First-principles data

Calculations on an In atom (neighbours O at 2.04, 2.16, 2.16 and 2.24 Å; H at 1.82 Å; nearest metal In at 3.04 Å; 1.66 Å from the defect) at an O vacancy holding one H (charge +1; as H on metal; the missing O was bonded to 2 In and 1 Zn; nearest metals In at 1.7 Å, In at 2.4 Å, Ga at 3.1 Å, Zn at 3.3 Å and In at 3.6 Å) in amorphous InGaZnO4 of low density (4.75 g/cm³) with HSE06 on r2SCAN geometries (remark: such values missed their lab check, which had only other elements; a learned potential made the glass) yield a quadrupole coupling C_Q of ¹¹⁵In of -313 MHz and a field-gradient asymmetry η of 0.65.